DFT results

According to r2SCAN, Y10Si3Se7 in C2/m has a volume of 24.4 Å³/atom. At the r2SCAN level, Ca3Ag2Ge3 in Cmcm, orthorhombic shows a volume of 22.4 Å³/atom.